We ran PBEsol on HSE06 geometries on F on O's site next to Si on Hf's site in HfSiO4 [I41/amd] (charge 0, spin 1/2, about C1 symmetry, nucleus: Hf with 8 O at 2.05 to 2.30 Å, 3.17 Å from the atom with the most spin) and found that its site spin magnetisation (Voronoi-cell integration) is 0.001 electrons.
When a C-on-P substitution paired with a vacant P site (C_{P}–Va_{P}) in indium(III) phosphide (InP) (charge +1, spin 1/2, about Cs symmetry, nucleus: In with 4 P at 2.55 to 2.59 Å, 4.11 Å from the atom with the most spin, mean of 2 alike) is calculated with HSE (remark: this charge is never the stable one), the site spin magnetisation (Voronoi-cell integration) is 0.009 electrons, the site-projected net spin of s character (PAW sphere) is 0.002 electrons, the atomic p spin population ρp (PAW sphere) is 0.005 electrons and the atomic d spin population ρd (PAW sphere) is 0.002 electrons.
When a Sr-on-Hf substitution paired with a W-on-Hf substitution (Sr_{Hf}–W_{Hf}) in monoclinic hafnium dioxide [P2₁/c] (charge -2, spin 1, about C1 symmetry, nucleus: Hf with 7 O at 2.06 to 2.26 Å, 3.4 Å from the atom with the most spin) is calculated with DD-PBE0 on HSE06 geometries, the site spin magnetisation (Voronoi-cell integration) is 0.004 electrons.
We ran r2SCAN on HSE06 geometries on a substitutional Au dopant paired with the Mn interstitial (Au_{Si}–Mnᵢ) in elemental silicon (Si) (charge +1, spin 3/2, about C3v symmetry, nucleus: Au with 4 Si at 2.34 to 2.50 Å and 1 Mn at 2.57 Å, part of the defect, 2.57 Å from the atom with the most spin) (remark: may be spin-contaminated; sensitive to the k-mesh) and found that its site spin magnetisation (Voronoi-cell integration) is -0.209 electrons.
We ran r2SCAN on HSE06 geometries on Cl on C's site next to N on C's site in 4H-SiC [P63mc] (4H polytype, charge -1, spin 1/2, on the hexagonal site of C and the hexagonal site of C, about C1 symmetry, nucleus: Si with 4 C at 1.88 to 1.89 Å, 2.68 Å from the atom with the most spin) and found that its site spin magnetisation (Voronoi-cell integration) is 0.059 electrons.
We ran HSE on a Te-on-P substitution paired with a vacant P site (Te_{P}–Va_{P}) in gallium(III) phosphide (GaP) (charge +1, spin 1/2, about C1 symmetry, nucleus: Ga with 3 P at 2.37 to 2.38 Å, with the most spin) (remark: this charge is never the stable one) and found that its site spin magnetisation (Voronoi-cell integration) is 0.398 electrons, its site-projected net spin of s character (PAW sphere) is 0.107 electrons, its atomic p spin population ρp (PAW sphere) is 0.183 electrons and its atomic d spin population ρd (PAW sphere) is -0.001 electrons.
When a Cd-on-Ga substitution paired with a vacant N site (Cd_{Ga}–Va_{N}) in gallium(III) nitride (GaN) (charge +1, spin 1/2, about Cs symmetry, nucleus: Cd with 3 N at 2.17 to 2.18 Å, part of the defect and with the most spin) is calculated with r2SCAN on HSE06 geometries (remark: this charge is never the stable one), the site spin magnetisation (Voronoi-cell integration) is 0.161 electrons.
When Co on Si's site in zinc-blende SiGe [F-43m] (an ordered alloy, charge -1, spin 1, about Cs symmetry, nucleus: Si with 4 Ge at 2.41 to 2.42 Å, 3.9 Å from the atom with the most spin, mean of 2 alike) is calculated with PBEsol on HSE06 geometries, the site spin magnetisation (Voronoi-cell integration) is 0.005 electrons.
When a W-on-Hf substitution paired with an Y-on-Hf substitution (W_{Hf}–Y_{Hf}) in ordered Hf₀.₅Zr₀.₅O₂ [Pc] (polar orthorhombic phase, Hf and Zr in alternate (001) planes, charge 0, spin 1/2, about C1 symmetry, nucleus: Hf with 7 O at 2.08 to 2.22 Å, 3.75 Å from the atom with the most spin) is calculated with r2SCAN on HSE06 geometries, the site spin magnetisation (Voronoi-cell integration) is 0.002 electrons.
When a La-on-Al substitution paired with a Mg-on-Al substitution (La_{Al}–Mg_{Al}) in alpha-aluminium oxide (charge 0, spin 1/2, about C1 symmetry, nucleus: Mg with 6 O at 1.89 to 2.27 Å, part of the defect, 2.27 Å from the atom with the most spin) is calculated with DD-PBE0 on HSE06 geometries, the site spin magnetisation (Voronoi-cell integration) is -0.005 electrons.
We ran DD-PBE0 on HSE06 geometries on Co on La's site in hexagonal La2O3 [P-3m1] (charge +3, spin 5/2, about Cs symmetry, nucleus: La with 6 O at 2.33 to 2.63 Å, 3.56 Å from the atom with the most spin) (remark: a lower, rearranged state exists) and found that its site spin magnetisation (Voronoi-cell integration) is 0.002 electrons.
When a vanadium-on-Zr substitution in baddeleyite (zirconium oxide) (charge +2, spin 1/2, about C1 symmetry, nucleus: Zr with 7 O at 2.01 to 2.32 Å, 2.15 Å from the atom with the most spin) is calculated with DD-PBE0 on HSE06 geometries (remark: a lower, rearranged state exists), the site spin magnetisation (Voronoi-cell integration) is -0.013 electrons.
We ran DD-PBE0 on HSE06 geometries on a Zn-on-Sn substitution (Zn_{Sn}) in rutile stannic oxide (charge -1, spin 1/2, about Cs symmetry, nucleus: Sn with 6 O at 2.01 to 2.08 Å, 4.69 Å from the atom with the most spin) and found that its site spin magnetisation (Voronoi-cell integration) is 0.000 electrons.
We ran DD-PBE0 on HSE06 geometries on a F-on-O substitution paired with a F-on-O substitution (F_{O}–F_{O}) in cubic yttrium(III) oxide [Ia3̄] (charge -1, spin 1/2, about C1 symmetry, nucleus: Y with 6 O at 2.25 to 2.37 Å, 3.67 Å from the atom with the most spin) and found that its site spin magnetisation (Voronoi-cell integration) is 0.128 electrons.
We ran DD-PBE0 on HSE06 geometries on Ga on Si's site next to Mg on Si's site in α-quartz SiO2 [P3221] (charge 0, spin 1/2, about C1 symmetry, nucleus: Si with 4 O at 1.56 to 1.66 Å, 4.26 Å from the atom with the most spin) and found that its site spin magnetisation (Voronoi-cell integration) is 0.000 electrons.
When the Pt interstitial (Ptᵢ) in gallium(III) arsenide (GaAs) (charge +1, spin 1/2, about C1 symmetry, nucleus: Ga with 3 As at 2.40 to 2.57 Å and 1 Pt at 2.43 Å, 3.0 Å from the atom with the most spin) is calculated with r2SCAN on HSE06 geometries, the site spin magnetisation (Voronoi-cell integration) is 0.017 electrons.